## Ag1 Al4 Ti5 (P4/mmm)
HSE06 hybrid DFT results
computed bandgap: 0.0 eV

## Co1 H6 La1 (R-3m), biaxial ε_∥ = -1%, (0001) plane
MS2 results
computed lowest direct bandgap: 2.644 eV

## C5 Si2 Ti1 W2 (R3m), +2% [0001] uniaxial strain
DFT (PBEsol) results
lowest zone-centre optic mode frequency (negative when imaginary): 45.31 cm^-1

## ordered Hg0.25Zn0.75O (P-4m2)
r2SCAN meta-GGA results
ρ_calc: 7.338 g cm⁻³
mean distance to the closest neighbouring atom: 2.005 angstrom
unit-cell edge length a: 3.270 angstrom
unit-cell edge length c: 9.753 angstrom
Hg-site bond length averaged over the 4 nearest neighbours: 2.267 angstrom

## Mo1 V3 (Immm)
DFT (PBEsol) results
DOS within ~0.2 eV of E_F: 1.276 states/eV per atom
⟨v_F⟩: 3.424 10⁵ m/s
Voigt–Reuss–Hill shear modulus: 42.99 GPa
VRH Young's modulus: 121.0 GPa
directionally averaged bare plasma frequency: 6.299 eV
ρ_0λ averaged over transport directions: 5.438 10⁻¹⁶ Ω m²

## Lu1 Si2 Sr1 Zn2 (P-3m1)
DFT (PBEsol) results
ΔH_f: -0.5 eV per atom

## CaSc2HfO6 (R-3)
HSE06 hybrid DFT results
ΔH_f: -3.5 eV per atom

## Cl1 H1 O1 Rb2 (P21/m)
DFT-LDA results
electron band mass: 0.39 m_e